DFT results

Formula	System	Method	Remark	Result
Ir_1 on Cu(100)	-	r2SCAN+rVV10	-	minimum adatom–Cu distance at the TS of the lowest-barrier hop 2.30 angstrom; Δz from the clean surface's topmost atom, at the saddle point of the hop with the lowest activation energy 1.67 angstrom; net atomic charge from Bader analysis at the saddle of the easiest hop -0.41 e; abs(μ$_{spin}$) on the adatom (Hirshfeld, easiest-hop saddle) 1.24 Bohr magnetons
thermal ALD of Ir on Ir(111) from Ir(CH2CHCHCH2)Cp, then O2, then NH3	doses: 10 Pa for 2 s then 100 Pa for 10 s then 100 Pa for 10 s, with 5 s purges	a mean-field microkinetic model on r2SCAN+rVV10//rev-vdW-DF2 (worse than guessing on published processes)	this model missed its lab check; the model has no sink for the precursor's carbon, so any that stays limits growth	lower bound of the atomic layer deposition temperature window, scanned over 50–400 °C 300 °C
first transition state for Ge-Si bond breaking in aqueous etching of SiGe (cluster model Ge(SiH$_3$)(OH)$_2$-SiH$_3$, H2O attack assisted by H$_3$PO$_4$)	3 further explicit waters, etchant at 1 mol/L, direct path with no adduct; at this point: Ge-O forms, Ge-Si breaks and H transfer	B3LYP-D4/C-PCM	-	Ge–Si(leaving group) distance 3.574 angstrom; magnitude of the imaginary frequency ν‡ 52 cm⁻¹; bond-forming Ge–O distance 1.826 angstrom; angle between the forming bond and the leaving-group bond 164 °
(101)-oriented α-cristobalite SiO$_2$ with a single-silanol surface concentration of 4.9 × 10¹⁴ cm⁻²	O atom (in C6H17HfN2O2; bonded to H, O and Hf; donating an H bond to O) of the adsorbed product of the step O-Hf(NEtMe)3* + H2O2 → O-Hf(NEtMe)2(OOH)* + HNEtMe (earlier: Hf(NEtMe)4 binds at O-H and loses NEtMe as HNEtMe), adsorbate coverage of 0.61 per nm²	r2SCAN ΔSCF on r2SCAN+rVV10 geometries	its lab check passed, but had no case like this; the product may have lower forms; less sure, as electrons probably drifted into a level that the hole pulls down	O 1s XPS peak position on a binding-energy scale zeroed at the adsorbate-free surface's vacuum level and calibrated with one measured line 538.98 eV; O 1s binding energy shift relative to the substrate peak 1.01 eV; final-state contribution to the O 1s core-level shift relative to the substrate peak -0.53 eV
wurtzite ZnO alloyed with Mg at 33.3% of the cation sites	(0001)-oriented film at +1% epitaxial strain, biaxial, one Zn$_{32}$Mg$_{16}$O$_{48}$ special quasirandom structure, uniform switching through the hexagonal layered (h-BN-type) phase	PBEsol	the same calculation in r2SCAN+rVV10 missed its lab check; real films switch at far lower fields	homogeneous-switching coercive field from the path's steepest slope, forward 18.5 MV/cm; intrinsic E$_c$ from the steepest slope of the path (backward) 18.6 MV/cm
dissociation step *MoO$_2$(CH$_3$)I → *MoO$_2$I + *CH$_3$ on the (110) facet of Mo	-	harmonic transition-state theory on optB88-vdW//rev-vdW-DF2	the same calculation in rev-vdW-DF2 missed its lab check on barriers; a bond is so stretched that an adsorbate may be little more than its pieces; the barrier may be too low, as DFT didn't follow the whole path	log10 k$_b$ (s⁻¹ per site, unit coverages) at 300 °C 5.1
a-TiO$_2$ slab with 4.1 surface OH per nm²	reaction O-H* + Ru(C6H6)(chd) → O-Ru(C6H6)(chd·H)* (Ru(C6H6)(chd) = (benzene)(1,3-cyclohexadiene)ruthenium), supercell area of 1.46 nm²	r2SCAN+rVV10	this method missed its lab check on barriers; a lower path may exist; one patch of a glass that a learned potential made	activation energy from the adsorbed state 0.51 eV; E$_{TS}$ relative to the separated reactants -0.61 eV
amorphous In-Ga-Zn-O (In:Ga:Zn = 1:1:2)	O atom (bonded to 2 In and 1 Zn; 2.64 Å from the defect) at an O vacancy (charge +2; the missing O was bonded to 2 In and 1 Ga; nearest metals In at 2.2 Å, Ga at 2.5 Å, In at 2.5 Å, Zn at 3.4 Å and In at 3.9 Å)	r2SCAN	such values missed their lab check; a learned potential made the glass; includes a lasting rearrangement of the glass	¹⁷O quadrupolar coupling constant C_Q 5.02 MHz; asymmetry η$_Q$ of the quadrupole coupling tensor 0.51
dissociation of CHOH* into COH* and H* on Si-terminated hexagonal MoSi$_2$(10$\bar{1}$1)	-	harmonic transition-state theory on RPBE//rev-vdW-DF2	the barrier may be too low, as DFT didn't follow the whole path	log10 of the rate constant of the forward reaction in s⁻¹ at 200 °C 4.2; log10 of the rate constant of the forward reaction in s⁻¹ at 300 °C 5.8; log10 of the rate constant of the forward reaction in s⁻¹ at 400 °C 6.9; log10 k$_b$ (s⁻¹ per site, unit coverages) at 300 °C 7.6
ferroelectric orthorhombic zirconia	Si replacing Zr (SiZr), each chemical potential set to the energy per atom of the pure element	HSE06	a hybrid suits this metal reservoir poorly; not checked against measurements	defect formation enthalpy with the Fermi energy at midgap 4.53 eV; stable charge state q at midgap E$_F$ 0.00 e; formation energy at the VBM for charge state 0 4.53 eV; formation energy at the VBM for charge state -2 14.32 eV
non-polar orthorhombic (Pbcn) Hf0.5Zr0.5O2 with Sb on 6.25% of the cation sites and compensating vacancies on 1.56% of the O sites	stress-free, one quasi-random Hf15Zr15Sb2O63 cell	r2SCAN	not checked against measurements	total energy relative to the ferroelectric orthorhombic phase (Pca21) 52.5 meV per formula unit
AlN (wurtzite), Y content 8.33% of all cation sites, adjacent basal planes filled in turn by Y	variable-cell relaxation to zero stress, Al$_{44}$Y$_4$N$_{48}$ supercell	HSE06	-	stiffened longitudinal acoustic velocity along c 10.09 km/s
amorphous In-Ga-Zn-O (In:Ga:Zn = 2:1:1)	metal atom (of those within 4 Å) whose 1s level changes most at an O vacancy (charge +2)	HSE06 on r2SCAN geometries	such values missed their lab check; a learned potential made the glass; some sites include a lasting rearrangement of the glass	site-averaged magnitude of the ⁷¹Ga NMR quadrupolar coupling C_Q (4 such Ga sites) 27.8 MHz; minimum magnitude of C_Q(⁷¹Ga) over 4 such Ga sites 12.6 MHz; absolute ⁷¹Ga C_Q (highest of 4 sites where that metal is Ga) 40.7 MHz; site-to-site variation (1σ) in the magnitude of the ⁷¹Ga nuclear quadrupole coupling constant C_Q among 4 gallium sites 14.4 MHz
[Sn(H$_2$O)$_5$]²⁺(aq) + NH$_2$OH(aq) ⇌ [Sn(NH$_2$OH)(H$_2$O)$_5$]²⁺(aq)	ligand, in any protonation state: hydroxylamine	ωB97M-V/C-PCM//B3LYP-D4 with no outer waters	the same calculation in ωB97M-V/SMD missed its lab check	binding constant expressed as log10 K at 25 °C 7.4
a-InGaZnO$_4$ cooled at a rate of 270 × 10¹² K/s	In atom (bonded to 6 O; 3.76 Å from the defect) (the higher in coupling of 2 such) at an O vacancy holding one H (charge +1; as H on metal; the missing O was bonded to 1 In and 3 Zn; nearest metals Zn at 1.9 Å, Zn at 2.3 Å, In at 2.6 Å, Zn at 2.9 Å and Ga at 3.2 Å)	HSE06 on r2SCAN geometries	such values missed their lab check, which had only other elements; a learned potential made the glass; includes a lasting rearrangement of the glass	¹¹⁵In quadrupole coupling C_Q (eQV_zz/h) -104 MHz
Hf$_{0.5}$Zr$_{0.5}$O$_2$:(Lu,Ta) in the polar Pca2₁ phase, on 3.12% and 3.12% of cation sites respectively	unstressed, one Hf$_{15}$Zr$_{15}$LuTaO$_{64}$ SQS, uniform polarization inversion, SA-type oxygen displacement across the cation planes, Pbcm structure on the path	r2SCAN+rVV10	-	transition-state cell volume normalized per cation site 32.68 Å³; calculated bandgap energy (at the transition state) 4.2 eV
an N vacancy near the interface of Si3N4 on the polar faces of Al0.25Ga0.75N	1.4 Å into the amorphous Si3N4 from interface 2, the N face, (000-1), of Al0.25Ga0.75N against Si3N4, at a site bonded to 3 Si	r2SCAN	one site in one model; shallow levels aren't counted	lowest-energy charge state with the Fermi level at the Al$_{0.25}$Ga$_{0.75}$N valence band edge 1 e; stable charge state for the Fermi level at the Al$_{0.25}$Ga$_{0.75}$N conduction band minimum -1 e
CH$_2$CHCH* dissociation to CHCHCH* + H* on the NiAl(110) surface exposing both Al and Ni	-	RPBE//rev-vdW-DF2	not checked against measurements	reaction energy for separately adsorbed reactants and products 0.17 eV
wurtzite gallium nitride	P-F pair (P$_\text{N}$–F$_\text{i}$), charge 0, spin 1/2, about Cs symmetry, nucleus: Ga with 3 N at 1.92 to 1.95 Å, 1 F at 2.11 Å and 1 P at 2.35 Å, 2.35 Å from the atom with the most spin	HSE06	this charge is never the stable one; the isotropic part lacks core polarization	⁶⁹Ga A-tensor eigenvalue of least magnitude 0.71 MHz; ⁶⁹Ga A-tensor eigenvalue of intermediate magnitude -2.17 MHz; principal value of A(⁶⁹Ga) with the greatest magnitude 63.7 MHz
silicon (100)-(2×1) with a single fluorine on each dimer atom	etch step (*Si)SiF3 → *SiF + SiF2(g) (SiF2 leaving; once the site has reacted with 2 F2; Ge in place of one of the site's Si neighbours), cell area 1.18 nm²	rev-vdW-DF2//r2SCAN+rVV10	r2SCAN+rVV10 missed its lab check on barriers	E$_{act}$ 2.02 eV; reverse barrier height referenced to an intermediate 0.07 eV; overall barrier height with desorption, max(E$_j$ − E$_i$) for state j after state i 2.15 eV
gas-phase dissociative ionization e⁻ + Hf(NMe2)(OH) → Hf(NMe2) + OH⁺ + 2 e⁻	-	r2SCAN-D4//ωB97X-D3(BJ)	not checked against measurements	thermodynamic threshold energy at 0 K 18.40 eV
N on O's site in amorphous In-Ga oxide (In:Ga = 1:2)	at an O site originally bonded to Ga at 1.94 Å, Ga at 1.97 Å, In at 2.19 Å	HSE06 (relaxed in HSE06)	a learned potential made the glass; not checked against measurements, and a related check on crystals missed; one site in one model	O vacancy filling energy relative to ½N$_2$ (q = 0 empty, q = -1 filled, E$_F$ at the CBM, negative if exothermic) 0.19 eV; O vacancy filling energy relative to ½N$_2$ (q = +2 empty, q = -1 filled, E$_F$ at the CBM, negative if exothermic) 0.87 eV
amorphous Ga-Zn-O with Ga:Zn = 2:1	O atom (bonded to 2 Ga and 2 Zn; 2.75 Å from the defect) at an O vacancy holding one H (charge +1; as H on metal; the missing O was bonded to 2 Ga and 1 Zn; nearest metals Ga at 1.8 Å, Zn at 2.2 Å, Ga at 2.8 Å, Ga at 3.1 Å and Ga at 3.3 Å)	r2SCAN	such values missed their lab check; a learned potential made the glass	¹⁷O quadrupolar coupling constant C_Q -2.45 MHz; asymmetry η$_Q$ of the quadrupole coupling tensor 0.75
a-Al$_2$O$_3$ slab with 7.2 surface OH per nm²	H2 adsorbed on a full inhibitor layer of methanethiol (bound by MeSH + OH* → CH3S* + H2O; 4.5 per nm²), in-plane cell area 1.11 nm², pressure of the gas 10 Pa	transition-state theory on HSE06-D3(BJ)//r2SCAN+rVV10	r2SCAN+rVV10 missed its lab check on layers' densities and losses; one patch of a glass that a learned potential made; the slab has a lower form	log10 of the equilibrium site occupancy (fraction of sites) by the intact molecule at 250 °C, neglecting reactions -7.4